{"formula": "kyawthuite (bismuth antimonate)", "xc": "RPBE", "remark": "the highest polar mode's", "zone-center transverse-optic mode frequency ω_TO [cm⁻¹]": 626}
{"formula": "B3 aluminum antimonide", "experimental value": "zone-centre TO phonon = 319 cm⁻¹ (300 K)", "xc": "HSE06+D3", "zone-center transverse-optic mode frequency ω_TO [cm⁻¹]": 333}
{"formula": "bromargyrite (silver(I) bromide)", "experimental value": "zone-centre TO phonon = 81 cm⁻¹ (far-infrared spectroscopy)", "xc": "PET-OMat, harmonic, on a structure that the potential relaxed and DFT didn't", "zone-center transverse-optic mode frequency ω_TO [cm⁻¹]": 70.0}
{"formula": "zinc blende boron phosphide", "experimental value": "zone-centre TO phonon = 24.6 THz", "xc": "rVV10", "zone-center transverse-optic mode frequency ω_TO [cm⁻¹]": 792}